r²SCAN+D3(BJ) gives CS2 (space group Pbcn, No. 60) (1.5 GPa) a hole mass (harmonic mean over directions) of 0.942 m_e. vdW-DF3-opt2 predicts that ZnMg5SSe5 (space group R3, No. 146) has a hole mass (harmonic mean over directions) of 0.571 m_e. DFT (PBEsol) predicts that Be4ZnSeTe4 (space group Imm2, No. 44) has a hole mass (harmonic mean over directions) of 0.304 m_e. DFT (r2SCAN) predicts that Al2Ga3N3As2 (space group C2) (+1.5% biaxial strain in the (001) plane) (remark: doubtful) has a hole mass (harmonic mean over directions) of 0.363 m_e. DFT (r2SCAN) gives RbYbS2 (rubidium ytterbium sulfide) (space group P63/mmc, No. 194) (remark: 4f levels left out) a hole mass (harmonic mean over directions) of 0.663 m_e, a shear modulus (Hill average) of 30.81 GPa, a Young's modulus (Hill average) of 76.46 GPa, an elastic constant C11 of 94.09 GPa and an elastic constant C12 of 30.13 GPa. PBEsol+D3(BJ) predicts that a free-standing 2D crystal of Sb2SeS2 (+3% in-plane biaxial strain) has a hole mass (harmonic mean over directions) of 0.742 m_e. AM05 gives CdMg2ZnTe4 (cadmium magnesium zinc telluride) (space group Pmm2, No. 25) a hole mass (harmonic mean over directions) of 0.330 m_e. DFT (PBEsol) gives MgGe2O5 (space group Cmcm, No. 63) (remark: doubtful) a hole mass (harmonic mean over directions) of 2.135 m_e. DFT (PBEsol) gives InGaO3 (indium gallium oxide) (space group P61, No. 169) (uniaxial [0001] strain of -1%) (remark: doubtful) a hole mass (harmonic mean over directions) of 7.368 m_e. DFT (PBEsol) gives MgBe2Zn2S5 (space group R3m) (-3% biaxial strain in the (10-10) plane, other dimensions held) a hole mass (harmonic mean over directions) of 0.515 m_e, an energy relative to the unstrained cell of 21.12 meV/atom and a mean in-plane stress, positive in tension of -6.532 GPa. LMBJ gives SrTaH7 (space group P21/m) (at 3 GPa) a hole mass (harmonic mean over directions) of 2.795 m_e. mBEEF gives Na2InBiI6 (space group R3) (-1% biaxial strain in the (0001) plane) a hole mass (harmonic mean over directions) of 0.434 m_e. rev-vdW-DF2 gives C10H15N3O8 (space group P1, No. 1) (remark: doubtful) a hole mass (harmonic mean over directions) of 3.317 m_e. DFT-LDA gives Ga4TeSe3 (space group P63mc, No. 186) a hole mass (harmonic mean over directions) of 0.121 m_e. DFT (r2SCAN) predicts that Mg3Se2Te (space group P3m1, No. 156) has a hole mass (harmonic mean over directions) of 0.518 m_e. LAK gives KTlAu2I4 (potassium thallium gold iodide) (space group I222, No. 23) ((010) biaxial strain, ε = -3.6%) a hole mass (harmonic mean over directions) of 2.150 m_e. r²SCAN+rVV10 gives C6H10F6N2Si (space group P2/c, No. 13) (4 GPa) a hole mass (harmonic mean over directions) of 3.797 m_e. DFT (r2SCAN) gives Ba2ScTaO6 (barium scandium tantalum oxide) (space group P4/mmm, No. 123) (remark: doubtful) a hole mass (harmonic mean over directions) of 1.663 m_e. TASK predicts that Ba3Mg2Cu2As4 (space group P-3m1) has a hole mass (harmonic mean over directions) of 0.195 m_e. DFT (r2SCAN) predicts that Hg3Zn2S5 (mercury zinc sulfide) (space group I-4m2, No. 119) (+1% [001] uniaxial strain, lateral dimensions fixed) has a hole mass (harmonic mean over directions) of 0.195 m_e, an energy relative to the unstrained cell of 0.544 meV/atom and a uniaxial stress, positive in tension of 0.857 GPa. r²SCAN+D3(BJ) predicts that Br (space group Pbcm, No. 57) has a hole mass (harmonic mean over directions) of 2.114 m_e. r²SCAN+D3(BJ) predicts that CO2-III has a hole mass (harmonic mean over directions) of 2.820 m_e. revTPSS gives AlCuS2 (aluminum copper sulfide) (space group R-3m, No. 166) a hole mass (harmonic mean over directions) of 0.748 m_e. In the lab, AlCuS2 (I-42d) shows a hole mass of 1.1 m_e (single crystal, heavy holes, topmost valence band V1, from exciton translation mass 1.0-1.3, exciton reflectivity analysis). MGGAC predicts that SnSiO3 (space group Cmcm) has a hole mass (harmonic mean over directions) of 0.840 m_e and a median energy of the optical transitions of 1.104 eV. SOGGA gives NbLi3S2Se2 (space group Cmm2, No. 35) ((100) biaxial strain, ε = +0.8%) (remark: doubtful) a hole mass (harmonic mean over directions) of 1.748 m_e. N12-SX predicts that LiScPb2O6 (lithium scandium lead oxide) (space group R3, No. 146) (remark: doubtful) has a hole mass (harmonic mean over directions) of 2.635 m_e. GFN1-xTB (tight binding) gives anatase TiO2 (space group I41/amd) (remark: doubtful) a hole mass (harmonic mean over directions) of 1.195 m_e. In the lab, it shows a hole mass of 0.8 m_e (anatase, 298 K). DFT (r2SCAN) gives the Zr-Pd-In-Bi compound Zr2Pd2InBi (space group I-42d, No. 122) a hole mass (harmonic mean over directions) of 0.565 m_e, a shear modulus (Hill average) of 52.69 GPa, a Young's modulus (Hill average) of 137.6 GPa, an elastic constant C11 of 179.9 GPa and an elastic constant C12 of 88.72 GPa. DFT (PBEsol) gives MgCdSeTe (space group R3m, No. 160) a hole mass (harmonic mean over directions) of 0.246 m_e, a shear modulus (Hill average) of 13.89 GPa, a Young's modulus (Hill average) of 37.60 GPa, an elastic constant C11 of 67.47 GPa and an elastic constant C12 of 34.40 GPa. DFT (r2SCAN) predicts that Na2CaGe (sodium calcium germanide) (space group Fm-3m, No. 225) has a hole mass (harmonic mean over directions) of 0.093 m_e, an elastic constant C11 of 28.24 GPa, an elastic constant C12 of 28.38 GPa and an elastic constant C44 of 35.38 GPa. DFT-LDA predicts that CH4N2Se (space group Pmc21) (+3.6% shear strain between [100] and [001]) has a hole mass (harmonic mean over directions) of 1.051 m_e, an energy relative to the unstrained cell of 0.065 meV/atom and a shear stress of 0.048 GPa. r²SCAN-L gives SrZnTi2N4 (space group P4mm) (remark: doubtful: the gap is so narrow that the bands may be inverted) a hole mass (harmonic mean over directions) of 0.423 m_e.